* monoclinic tin telluride Sn2Te5 (1 0 0) (C2/m, #12), 11.7 Å thick: TM electron affinity (EA) 3.76 eV
* KScO2 (P63/mmc), (11-20) surface, 8.0 Å film: PBEsol electron affinity (EA) 0.95 eV
* monoclinic LaAsP (0 0 1) (P21/c, #14), 10.1 Å thick: HSEsol+SOC electron affinity (EA) 3.15 eV
* hexagonal cesium tin antimonide CsSnSb (11-20) (P63mc, #186), 4.5 Å thick: HSE12s electron affinity (EA) 1.90 eV
* monoclinic GeSSe (P21/c, #14), 2D form, layer count 1: r2SCAN+D3(BJ) electron affinity (EA) 3.70 eV
* triclinic lithium thallium manganese bromide Li2TlMnBr6 (1 0 0) (P-1, #2), 10.4 Å thick: HSE06 (remark: doubtful: the cells may differ in a second way, such as a distortion that only some of them made, so their differences needn't come from the stated change) electron affinity (EA) 6.21 eV
* tetragonal manganese iron fluoride MnFe2F8 (1 1 0) (I-42m, #121), 10.0 Å thick: HSE06 (remark: not the ground state) electron affinity (EA) 6.13 eV
* orthorhombic aluminum gallium nitride AlGa2N3 (1 0 0) (Cmc21, #36), 14.2 Å thick: PBEsol electron affinity (EA) 3.68 eV
* silver palladium fluoride Ag2PdF4, slab cut parallel to the (010) plane, thickness: approx. 9 Å, indexing: ordered cell, substitution: Cl for outermost F: BLYP electron affinity (EA) 4.45 eV
* monoclinic gallium sulfide GaS (C2/m, #12), 2D form, 2 ML: rVV10 electron affinity (EA) 4.22 eV
* monoclinic ordered W0.5Mo0.5SSe (C2/m, #12), 2D form, 3 ML: HSEsol (remark: doubtful) electron affinity (EA) 3.54 eV
* monoclinic LiLa2SbO6 (0 1 0) (P21/c, #14), 8.6 Å thick: vdW-DF-cx electron affinity (EA) 2.93 eV
* monoclinic cesium tin mercury telluride Cs2SnHg2Te4 (1 0 0) (C2/m, #12), 8.1 Å thick: r2SCAN+rVV10 electron affinity (EA) 3.19 eV
* tungsten selenide WSe2, In-on-W substitution in a sheet, 1/12 substitution: r2SCAN electron affinity (EA) 4.85 eV
* tetragonal Ga2PBi (1 1 0) (I-42d, #122), 4.2 Å thick: r2SCAN electron affinity (EA) 3.55 eV
* orthorhombic LuScS2Br2 (Pmm2, #25), 2D form, layer count 1: MS-B86bl (remark: doubtful) electron affinity (EA) 4.14 eV